Computed values

DFT (r2SCAN) gives SrCaGaGeN (P21/m) a Sr-projected mean phonon frequency of 115 1/cm, a Ca-projected mean phonon frequency of 190 1/cm, a Ga-projected mean phonon frequency of 183 1/cm, a Ge-projected mean phonon frequency of 145 1/cm and a N-projected mean phonon frequency of 387 1/cm.

r2SCAN+SOC predicts that conduction electrons in antiperovskite CInSc3 (remark: The undoped crystal's own electrons and holes change the coefficient by 10 μV/K or more up to 10²⁰ per cm³ at 300 K, up to 10²⁰ at 600 K and up to 10²¹ at 900 K, and the second set's often at heavier doping and lower temperature too. Those values hang on the overlap, and on giving electrons and holes the same relaxation time. r2SCAN can close a real gap. HSE06 gives these bands no gap) has a S (600 K, doping 1e+18 cm⁻³) of -25 uV/K, a S (600 K, doping 1e+19 cm⁻³) of -28 uV/K, a S (600 K, doping 1e+20 cm⁻³) of -47 uV/K and a S (600 K, doping 1e+21 cm⁻³) of -75 uV/K.

DFT (r2SCAN) predicts that CuLuO2 (R-3m) has a maximum polar-mode LO frequency ω_LO of 722 1/cm.

DFT (r2SCAN) predicts that CNb4Zn2 (Fd-3m) (remark: has imaginary modes; without LO-TO splitting) has a highest optical phonon frequency at Γ of 595 1/cm.

DFT (r2SCAN) predicts that SrVO2(PO4) (P21/c) has a pressure coefficient of the highest-frequency mode of 7.1 cm-1/GPa, a γ_i of the highest-frequency mode of 0.49, a minimum phonon Gruneisen parameter with a low-frequency cutoff of 50 cm-1 of -2.2 and a K_0 of 79 GPa.

DFT (r2SCAN) gives ordered W0.75Mo0.25 (I4/mmm) a temperature coefficient of resistance (TCR) at 300 K of 0.37 % per K, a ρ(77 K) of 0.68 micro-ohm cm, a ρ_wire (8 nm, 300 K, best of three axes) of 16 micro-ohm cm, a 300 K current-weighted mean free path of conduction electrons of 17 nm, a Drude scattering time τ at 300 K of 16 fs and an electronic thermal conductivity LσT at 300 K (Wiedemann–Franz) of 130 W/m·K.

HSE06+SOC predicts that conduction electrons in BaO3Zn2 (Immm) has a S (900 K, doping 1e+18 cm⁻³) of -493 uV/K, a S (900 K, doping 1e+19 cm⁻³) of -298 uV/K and a S (900 K, doping 1e+20 cm⁻³) of -126 uV/K.

HSE06+SOC predicts that conduction electrons in Br9Rb3Sb2 (P-3m1) has a S (600 K, doping 1e+18 cm⁻³) of -634 uV/K, a S (600 K, doping 1e+19 cm⁻³) of -436 uV/K, a S (600 K, doping 1e+20 cm⁻³) of -239 uV/K and a S (600 K, doping 1e+21 cm⁻³) of -58 uV/K.

r2SCAN+rVV10 predicts that rhodium bromide (C2/m) (calculated at 300 K) has a frequency at which the normalised accumulated lattice thermal conductivity reaches 50% of 40 1/cm and a frequency at which the normalised accumulated lattice thermal conductivity reaches 90% of 103 1/cm.

DFT (r2SCAN) gives KTlO2 (R-3m) (at 300 K) a third-order anharmonic force in classically sampled thermal configurations as a percent of the harmonic force of 23, a % of heat-carrying phonon scattering from 4ph processes of 7 and a coherence contribution to lattice thermal conductivity in percent of 5.

r2SCAN+SOC predicts that hole transport in Ag2GeHgSe2Te2 (Fmm2) (remark: The undoped crystal's own electrons and holes change the coefficient by 10 μV/K or more up to 10¹⁹ per cm³ at 300 K, up to 10²⁰ at 600 K and up to 10²⁰ at 900 K, and the second set's often at heavier doping and lower temperature too. Those values, of which some even have their sign reversed, hang on the overlap, and on giving electrons and holes the same relaxation time. r2SCAN can close a real gap. HSE06 gives these bands a gap of 0.20 eV) has a peak thermoelectric power factor per relaxation time at 300 K of 15 ×10¹⁰ W/(m K² s), a peak thermoelectric power factor per relaxation time at 600 K of 36 ×10¹⁰ W/(m K² s) and a peak thermoelectric power factor per relaxation time at 900 K of 49 ×10¹⁰ W/(m K² s).

DFT (r2SCAN) predicts that CuGaGeS4 (I-4) has an elastic constant C16 of 0.9 GPa.

HSE06+SOC gives Li6Nb2O7 (P-1) a n_i at 900 K of 1.1e+17 per cm³.

PBEsol+SOC gives RuSb2Zr6 (P-62m) an electron-phonon coupling parameter λ_ep of 0.82, a relative contribution of the three lowest phonon branches to λ of 35 %, a T_c of 5.8 K, an anisotropic superconducting transition temperature of 6.5 K, a McMillan superconducting critical temperature of 6.1 K and a superconducting transition temperature from the Allen–Dynes formula of 6.4 K.

r2SCAN+rVV10 predicts that ordered CrSe1.5S0.5 (P3m1) has a vibrational free energy at 50 K of 38 meV per atom, a vibrational free energy at 100 K of 36 meV per atom, a vibrational free energy at 200 K of 21 meV per atom, a vibrational free energy at 298 K of -5 meV per atom, a vibrational free energy at 600 K of -124 meV per atom and a vibrational free energy at 1000 K of -340 meV per atom.

r2SCAN+rVV10 gives B2CaH16N4 (C2/m) (remark: without LO-TO splitting) a highest optical phonon frequency at Γ of 3478 1/cm.